Computed values

r2SCAN+rVV10 gives monoclinic (P21/c) ZrO2 with Ga on 6.25% of the cation sites and compensating vacancies on 1.56% of the O sites (clamped to the polar phase's (001) plane at -2% biaxial strain, in its own lowest orientation, one quasi-random Zr30Ga2O63 cell) a density of 5.939 g/cm³ and an effective polar phonon frequency of 358 cm-1. GGA-PBEsol gives randomly distributed substitutional Al on Re sites in intermetallic Re2Al (space group I4/mmm) (defect-to-lattice-site ratio 6.2:100, corresponding to 9% of the rhenium positions) a density of 14.4 g/cm³ and a volume change from the perfect crystal with as many sites (uncertain by 0.5 points or more) of 0.5 %. GGA-PBEsol predicts that randomly distributed substitutional Pt on Ni sites in NiSi (nickel silicide) (space group Pnma) (defect-to-lattice-site ratio 12.0:100, corresponding to 24% of the nickel positions) has a density of 7.88 g/cm³ and a volume change from the perfect crystal with as many sites (uncertain by 0.5 points or more) of 6.4 %. r2SCAN+rVV10 predicts that the tetragonal polymorph of Hf0.5Zr0.5O2 (P42/nmc) with germanium replacing 6.25% of the host cations (on a (001) polar-phase template at +1% epitaxial strain, in its own energetically favored orientation, one Hf15Zr15Ge2O64 quasirandom configuration) (remark: the tetragonal cell is distorted, and is tetragonal only on average) has a density of 7.972 g/cm³ and an effective polar phonon frequency of 239 cm-1. r2SCAN+rVV10 gives t-phase Hf0.5Zr0.5O2 (space group P42/nmc) (on a (101) polar-phase template at -2% epitaxial strain, in its own energetically favored orientation, one Hf16Zr16O64 quasirandom configuration) a density of 8.474 g/cm³ and an effective polar phonon frequency of 218 cm-1. rev-vdW-DF2 predicts that solid Al(C9H21Si2)3 (C9H21Si2 has SMILES C[Si](C)(C)C=C[CH-][Si](C)(C)C) (molecular crystal, space group P-1, Z = 2 in the primitive cell) has a density of 1.006 g/cm³. r2SCAN+rVV10 predicts that P42/nmc tetragonal HfO2:(V,N), V on 3.12% of cation sites, N on 1.56% of anion sites (zero pressure, one Hf31VO63N SQS) (remark: the tetragonal cell is distorted, and is tetragonal only on average) has a density of 10.315 g/cm³ and an effective polar phonon frequency of 256 cm-1. rev-vdW-DF2 predicts that solid Ga2(hmds)2(Me)2(NH2)2 (molecular crystal, space group P21/c, 2 formula units per primitive cell) has a density of 1.312 g/cm³ and a lattice constant along the unique axis of 16.274 Å. r2SCAN+rVV10 gives monoclinic ZrO2, space group P21/c, doped with barium (3.12% of cation sites) and containing 1.56% compensating oxygen vacancies (on a (111) polar-phase template at +3% epitaxial strain, in its own energetically favored orientation, one Zr31BaO63 quasirandom configuration) a density of 5.942 g/cm³ and an effective polar phonon frequency of 329 cm-1. r2SCAN+rVV10 gives baddeleyite-type (P21/c) HfO2 with Si substituting 3.12% of the cations and uncompensated vacancies on 3.12% of the O sites (zero pressure, one Hf31SiO62 SQS) a density of 9.929 g/cm³ and an effective polar phonon frequency of 344 cm-1. rev-vdW-DF2 gives solid Ta(acac)(OEt)4 (molecular crystal, space group P21/c, Z = 4 in the primitive cell) a density of 1.761 g/cm³ and a lattice constant along the unique axis of 14.842 Å. r2SCAN+rVV10 gives the polar Pca2₁ phase of HfO2 with 18.8 cat.% Sm and compensating vacancies on 4.69% of O sites (zero pressure, one Hf26Sm6O61 SQS) (remark: the polar phase is strongly distorted) a density of 9.808 g/cm³ and an effective polar phonon frequency of 272 cm-1. r2SCAN+rVV10 predicts that wurtzite-type Al0.75Sc0.25N with gallium substituted on 8.33% of the cation sites ((0001) film, biaxial strain ε = +1%, one quasi-random cation arrangement in an Al32Sc12Ga4N48 cell) has a density of 3.567 g/cm³, an effective polar phonon frequency (perpendicular to c) of 605 cm-1 and an effective polar phonon frequency (along c) of 496 cm-1. r2SCAN+rVV10 predicts that tetragonal (P42/nmc) ZrO2 with Y on 6.25% of the cation sites and Ta on 6.25% of the cation sites (clamped to the polar phase's (001) plane at 0% biaxial strain, in its own lowest orientation, one quasi-random Zr28Y2Ta2O64 cell) has a density of 6.282 g/cm³ and an effective polar phonon frequency of 188 cm-1. r2SCAN+rVV10 gives monoclinic ZrO2, space group P21/c, doped with barium (6.25% of cation sites) and containing 3.12% compensating oxygen vacancies (on a (111) polar-phase template at 0% epitaxial strain, in its own energetically favored orientation, one Zr30Ba2O62 quasirandom configuration) (remark: the monoclinic phase is strongly distorted) a density of 6.160 g/cm³ and an effective polar phonon frequency of 323 cm-1. r2SCAN+rVV10 predicts that monoclinic (P21/c) Hf0.5Zr0.5O2 with La on 6.25% of the cation sites and compensating vacancies on 1.56% of the O sites (clamped to the polar phase's (001) plane at -2% biaxial strain, in its own lowest orientation, one quasi-random Hf15Zr15La2O63 cell) has a density of 8.112 g/cm³ and an effective polar phonon frequency of 350 cm-1. r2SCAN+rVV10 gives the polar Pca2₁ phase of HfO2 with 6.25 cat.% Y and compensating vacancies on 1.56% of O sites ((111) film, biaxial strain ε = -2%, one quasi-random cation arrangement in a Hf30Y2O63 cell) a density of 10.359 g/cm³ and an effective polar phonon frequency of 318 cm-1. r2SCAN+rVV10 predicts that wurtzite-type AlN with ytterbium substituted on 16.7% of the cation sites (zero pressure, one Al40Yb8N48 SQS) has a density of 4.806 g/cm³, an effective polar phonon frequency (perpendicular to c) of 619 cm-1 and an effective polar phonon frequency (along c) of 535 cm-1. rev-vdW-DF2 gives solid C3H6Cl6Ge3 (SMILES [Cl][Ge]1([Cl])[CH2][Ge]([Cl])([Cl])[CH2][Ge]([Cl])([Cl])[CH2]1) (molecular crystal, P-1 symmetry, primitive-cell Z = 2, hypothetical structure with the Si analogue as template) a density of 2.503 g/cm³ and a lowest optical phonon wavenumber at Γ of 34 cm-1. r2SCAN+rVV10 gives the polar Pca2₁ phase of ZrO2 with 3.12 cat.% Sr and compensating vacancies on 1.56% of O sites ((001) film, biaxial strain ε = 0%, one quasi-random cation arrangement in a Zr31SrO63 cell) a density of 5.961 g/cm³ and an effective polar phonon frequency of 300 cm-1. r2SCAN+rVV10 gives wurtzite-type GaN with gadolinium substituted on 8.33% of the cation sites ((0001) film, biaxial strain ε = 0%, one quasi-random cation arrangement in a Ga44Gd4N48 cell) a density of 6.390 g/cm³, an effective polar phonon frequency (perpendicular to c) of 532 cm-1 and an effective polar phonon frequency (along c) of 495 cm-1. r2SCAN+rVV10 predicts that tetragonal (P42/nmc) HfO2 with La on 6.25% of the cation sites, Gd on 6.25% of the cation sites and compensating vacancies on 3.12% of the O sites (stress-free, one quasi-random Hf28La2Gd2O62 cell) (remark: the tetragonal cell is distorted, and is tetragonal only on average) has a density of 10.076 g/cm³ and an effective polar phonon frequency of 227 cm-1. r2SCAN+rVV10 gives polar o-phase (Pca21) HfO2 containing uncompensated O vacancies at a site concentration of 1.56% ((001) epilayer, biaxial strain ε∥ = 0%, cell contents Hf32O63) a density of 10.559 g/cm³ and an effective polar phonon frequency of 314 cm-1. r2SCAN+rVV10 predicts that tetragonal (P42/nmc) ZrO2 with Al on 6.25% of the cation sites, compensating vacancies on 1.56% of the O sites and uncompensated vacancies on 3.12% of the O sites (stress-free, one quasi-random Zr30Al2O61 cell) has a density of 5.918 g/cm³ and an effective polar phonon frequency of 234 cm-1. r2SCAN+rVV10 predicts that monoclinic (P21/c) Hf0.5Zr0.5O2 with Y on 6.25% of the cation sites and F on 3.12% of the anion sites (stress-free, one quasi-random Hf15Zr15Y2O62F2 cell) has a density of 7.773 g/cm³ and an effective polar phonon frequency of 344 cm-1. r2SCAN+rVV10 gives monoclinic (P21/c) ZrO2 where La and Y occupy 3.12% and 3.12% of the cation sites and compensating vacancies occupy 1.56% of the O sites (zero pressure, one Zr30LaYO63 SQS) a density of 5.813 g/cm³ and an effective polar phonon frequency of 338 cm-1. r2SCAN+rVV10 predicts that wurtzite-type BeO with magnesium substituted on 41.7% of the cation sites (zero pressure, one Be28Mg20O48 SQS) has a density of 2.986 g/cm³, an effective polar phonon frequency (perpendicular to c) of 496 cm-1 and an effective polar phonon frequency (along c) of 478 cm-1. r2SCAN+rVV10 gives polar orthorhombic (Pca21) Hf0.5Zr0.5O2 with Y on 6.25% of the cation sites and Ta on 6.25% of the cation sites (zero pressure, one Hf14Zr14Y2Ta2O64 SQS) a density of 8.232 g/cm³ and an effective polar phonon frequency of 304 cm-1. r2SCAN+rVV10 gives ZrO2 with the monoclinic P21/c structure and 12.5% cationic substitution by Sn (zero pressure, one Zr28Sn4O64 SQS) a density of 6.004 g/cm³ and an effective polar phonon frequency of 345 cm-1. r2SCAN+rVV10 gives tetragonal (P42/nmc) ZrO2 with Al on 12.5% of the cation sites and W on 6.25% of the cation sites (stress-free, one quasi-random Zr26Al4W2O64 cell) (remark: the tetragonal cell is distorted, and is tetragonal only on average) a density of 6.046 g/cm³ and an effective polar phonon frequency of 263 cm-1. rev-vdW-DF2 gives solid Al2(OSiMe3)2Cl4 (molecular crystal, space group P21/c, Z = 2 in the primitive cell) a density of 1.400 g/cm³, a lattice constant along the unique axis of 9.249 Å and a lowest optical phonon wavenumber at Γ of 26 cm-1. GGA-PBEsol gives hydrogen atoms inserted at random interstitial positions in intermetallic Al3Sc (space group Pm-3m) (5.8 per 100 host sites, initial site from a DFT search) (remark: the interstitials may not be on their most stable site) a density of 3.07 g/cm³ and a volume change from the perfect crystal with as many sites (uncertain by 0.5 points or more) of 0.7 %.